First-principles data

With r²SCAN, we obtain for the (110) RbMoSbO6 surface (space group Ima2) (remark: perhaps lowered by a distortion) a surface energy γ of 1.04 J m⁻². With r²SCAN+rVV10, we obtain for the (120) surface of Pb11GdSbTe17 (space group P1) a surface energy γ of 0.40 J m⁻². With r²SCAN+rVV10, we obtain for the (20-21) NaTaTe2 surface (space group P63/mmc) (remark: perhaps lowered by a distortion) a surface energy γ of 0.52 J m⁻². With r²SCAN, we obtain for the (110) K2Ta2MoTeO12 surface (space group C2) a surface energy γ of 0.90 J m⁻². Calculations on the (001) Th7Zr3O20 surface (space group P-1) with r²SCAN yield a surface energy γ of 0.91 J m⁻². Calculations on the (001) Ba4InN2 surface (space group C2/m) with r²SCAN+rVV10 (remark: perhaps lowered by a distortion) yield a surface energy γ of 0.36 J m⁻². Calculations on the (110) CdBe2S3 surface (space group Cmc21) with r²SCAN+rVV10 yield a surface energy γ of 0.68 J m⁻². Calculations on the (111) eta-carbide W3Ni3C surface (NSP calculation) with r²SCAN yield a surface energy γ of 2.62 J m⁻². With r²SCAN+rVV10, we obtain for the (210) CuBe2AlTe4 surface (space group Pmn21) a surface energy γ of 0.51 J m⁻². Calculations on the (111) PbBi surface (space group Cmcm) with optB86b-vdW yield a surface energy γ of 0.45 J m⁻². Calculations on the (111) LiHf2S4 surface (space group Fd-3m) with r²SCAN+rVV10 yield a surface energy γ of 0.92 J m⁻². With r²SCAN, we obtain for the (211) cubic pyrochlore terbium digermanate surface a surface energy γ of 1.92 J m⁻².